First-principles data

Q: What does HSE06-D3(BJ)//r2SCAN+rVV10 give for the etch step (*N)2(*NH)Si(OH) + H2O(g) → (*N)2Si(OH)2···*NH2 (H2O adding across the Si-N back bond (to *NH), with a neighbouring group of the surface as the proton's relay) on (0001) surface of β-Si₃N₄ terminated by OH (6.0 nm⁻²) and NH (6.0 nm⁻²) (1.50 nm² cell) (remark: r2SCAN+rVV10 missed its lab check on barriers; the surface is metastable, as it has a lower form)?
A: The reaction barrier measured from the adsorbed initial state is 1.89 eV, the TS energy relative to isolated reactants is 1.31 eV and the reverse barrier height is 0.29 eV.

Task: estimate the HSE06-D3(BJ)//r2SCAN+rVV10 with a ωB97M-V cluster correction result for the etch step (*Si)2(*SiH)SiF + HF(g) → (*Si)2SiF2 + *SiH2 (HF breaking the Si-Si dimer bond; biaxially strained by +2%) on Si(100)-(2×1), with one H on each dimer atom (1.23 nm² cell) (remark: r2SCAN+rVV10 missed its lab check on barriers).
Answer: reaction barrier measured from the adsorbed initial state 1.56 eV, TS energy relative to isolated reactants 1.22 eV and reverse barrier height 2.88 eV

Task: estimate the ωB97M-V//r2SCAN+rVV10 result for the reaction O-H* + SiPh(OMe)3 → O-SiPh(OMe)2* + MeOH (SiPh(OMe)3 = trimethoxy(phenyl)silane) on amorphous Al2O3 with 7.2 OH per nm² (2.22 nm² cell) (remark: r2SCAN+rVV10 missed its lab check on barriers; a higher saddle may lie on the way; a lower path may exist; an unconfirmed saddle; one patch of a glass that a learned potential made; the saddle may be that of another motion; the slab has a lower form).
Answer: energy barrier with respect to the adsorbed state 0.35 eV and ETS relative to the separated reactants -1.44 eV

Task: estimate the HSE06-D3(BJ)//r2SCAN+rVV10 result for the reaction HfCl4 → HfCl3* + Cl* on amorphous SiO2 with 4.1 Si-CH3 per nm² (1.45 nm² cell) (remark: r2SCAN+rVV10 missed its lab check on barriers; an unconfirmed saddle; may include the release of crowding strain; one patch of a glass that a learned potential made; the slab may have a lower form).
Answer: energy barrier with respect to the adsorbed state 1.93 eV and ETS relative to the separated reactants 0.88 eV

Q: What does r2SCAN+rVV10 give for the reaction Hf(NEtMe)4 → HfC12H32N4(H)* (in which the surface's O-H bond parts, with what it took from the surface in brackets; Hf(NEtMe)4 = tetrakis(ethylmethylamido)hafnium) at a full inhibitor layer of (dimethylamino)trimethylsilane (bound by SiMe3(NMe2) + H* → SiC3H9* + C2H7N; 2.5 per nm²), less one molecule per cell, on amorphous HfO₂ surface with an OH density of 6.7 nm⁻² (1.19 nm² cell) (remark: not checked against measurements; crowded by its periodic images; one patch of a glass that a learned potential made)?
A: The energy barrier with respect to the adsorbed state is 0.74 eV.

Task: estimate the ωB97M-V//r2SCAN+rVV10 result for the reaction O-H* + Ru(dmbd)(CO)3 → O-Ru(CO)3(dmbd·H)* (Ru(dmbd)(CO)3 = tricarbonyl(2,3-dimethylbutadiene)ruthenium) on amorphous Ta₂O₅ surface with an OH density of 4.7 nm⁻² (1.27 nm² cell) (remark: r2SCAN+rVV10 missed its lab check on barriers; a lower path may exist; one patch of a glass that a learned potential made; the slab has a lower form).
Answer: energy barrier with respect to the adsorbed state 0.94 eV and ETS relative to the separated reactants -0.25 eV

Task: estimate the RPBE//r2SCAN+rVV10 result for the reaction OH* + EtSH → SEt* + H2O (surface group's replacement) on OH-covered bixbyite Y₂O₃(111), bridging OH site density 3.1 per nm² (1.94 nm² cell) (remark: not checked against measurements; the product isn't quite the equation's; the saddle may be that of another motion).
Answer: activation energy with respect to the adsorbed reactant 0.22 eV, ETS relative to separated reactants 0.15 eV, barrier for the back reaction of the adsorbed products 0.10 eV and energetic span δE, max(Ej − Ei) with state j after state i, desorption included 0.22 eV

Q: What does HSE06-D3(BJ)//r2SCAN+rVV10 with a ωB97M-V cluster correction give for the reaction GeH3* + H* → GeH2* + H2(g) (elimination from an adsorbed fragment; the group's H leaves with the other site's H) at the two atoms of one dimer (Ge-GeH3 and Ge-H) on Si(001)-(2×1) with all other surface sites capped by H (2.36 nm² cell) (remark: not checked against measurements; may be too high, as the path was followed without spin)?
A: The activation energy is 2.41 eV.

Q: What does r2SCAN+rVV10 give for the reaction SiMe3(OMe) → SiMe3* + OMe* (SiMe3(OMe) = methoxytrimethylsilane) on bare Cu(111) (0.88 nm² cell) (remark: this method missed its lab check on barriers)?
A: The energy barrier with respect to the adsorbed state is 1.38 eV and the ETS relative to the separated reactants is 0.69 eV.

Task: estimate the RPBE//r2SCAN+rVV10 result for the reaction C5HF6O2* + H2O → Hhfac + OH* at a full inhibitor layer of hexafluoroacetylacetone (enol) (bound by Hhfac → C5HO2F6* + ½ H2; 2.0 per nm²) on bare tungsten(110) (1.48 nm² cell) (remark: r2SCAN+rVV10 missed its lab check on layers' densities and losses).
Answer: energy barrier with respect to the adsorbed state 0.73 eV, ETS relative to the separated reactants 0.31 eV, final-state energy with products adsorbed, relative to reactants at infinite separation 0.14 eV, overall energy change of reaction from isolated reactants to isolated products 0.66 eV and desorption energy of the gaseous by-product 0.52 eV

Q: What does r2SCAN+rVV10 give for the ligand transfer F* + Hhfac → hfac* + HF, which hands hfac to the added Hf atom (originally bonded to 6 F) on HfF₄(100) with a single extra HfF₄ formula unit (1.52 nm² cell) (remark: this method missed its lab check on barriers; a lower path may exist)?
A: The reaction barrier with respect to the adsorbed reactant is 0.86 eV, the transition state energy with respect to the separated reactants is -0.46 eV and the ETS − E_products(ads) is 0.39 eV.

Task: estimate the optB88-vdW//r2SCAN+rVV10 result for the reaction C6H6N* + H2O → aniline + OH* at a full inhibitor layer of aniline (bound by aniline + OH* → C6H6N* + H2O; 2.3 per nm²) on hydroxylated monoclinic ZrO2(-111), with 4.5 bridging OH per nm² (1.33 nm² cell) (remark: r2SCAN+rVV10 missed its lab check on layers' densities and losses).
Answer: energy barrier with respect to the adsorbed state 0.33 eV, ETS relative to the separated reactants -0.55 eV, final-state energy with products adsorbed, relative to reactants at infinite separation -1.13 eV, overall energy change of reaction from isolated reactants to isolated products 0.19 eV and desorption energy of the gaseous by-product 1.32 eV

Q: What does HSE06-D3(BJ)//r2SCAN+rVV10 with a CCSD(T) cluster correction give for the reaction C2H5* → H* + C2H4(g) (β-hydride elimination; the group's β H atom goes to the Si atom that bore the alkyl) at two bonded surface atoms (Si-C2H5 and C-H) on otherwise H-saturated 4H-SiC(11-20) (1.07 nm² cell) (remark: not checked against measurements)?
A: The activation energy is 4.87 eV and the barrier for the back reaction of the adsorbed products is 3.64 eV.

Task: estimate the HSE06-D3(BJ)//r2SCAN+rVV10 result for the reaction I* + H* → HI(g) (recombinative desorption) at facing atoms of two dimer rows (Ge-I and Ge-H) on otherwise clean Ge(001)-2×1 (2.56 nm² cell) (remark: r2SCAN+rVV10 missed its lab check on barriers; no saddle was found).
Answer: activation energy 2.00 eV